| Compound | System | Method | Remark | Result |
|---|---|---|---|---|
| a free-standing (001) film of 6 cation layers cut from monoclinic (P21/c) Hf0.5Zr0.5O2 | Hf and Zr in alternate planes, with 2 HF taken up on each face per 27 Å² cell | r2SCAN+rVV10 | not checked against measurements; sensitive to the arrangement of H; the k-mesh can miss a band edge | ionisation energy I measured to the lower of the slab's two vacuum levels 7.51 eV; depth of the conduction band minimum below the lower of the two surface vacuum levels 3.13 eV |
| vacuum-separated ZrO2 (001) slab containing 3 cation planes and constructed from the non-centrosymmetric orthorhombic structure (space group Pca2_1) | polar c axis, bare surfaces | r2SCAN+rVV10 | not checked against measurements; it may have no barrier to the lower form; only metastable; the k-mesh can miss a band edge | ionization energy at the positive polar face 5.03 eV; ionization potential (IP) of the negative polar face 7.28 eV; electron affinity χ of the positively poled surface 2.30 eV; χ (P⁻ surface) 4.55 eV; calculated energy gap (counting any surface states) 2.73 eV |